First-principles data

formula & space group & case & method & remark & density of states within about 0.2 eV of the Fermi level [states/eV per atom] \\
\hline
LaTe3 & Cmcm & sheet, 1 layer & vdW-DF-C09 & doubtful & 0.258 \\